With r²SCAN+rVV10, we obtain for the AlN(0001) surface precovered with 3/4 ML OH and 1/4 ML H2O atop Al, with 4.0 HCl per nm² then adsorbed (1.00 nm² surface cell) (remark: a rebuilt layer, which a real surface needn't reach; from a provisional projection; the polar slab has an unscreened field; the starting surface has a lower form) a mean ICOHP of the intact back bonds to N before the modification (surface Al bonded to 1 Cl of the added atoms) of -5.58 eV and a mean ICOHP of the intact back bonds to N after the modification (surface Al bonded to 1 Cl of the added atoms) of -5.70 eV.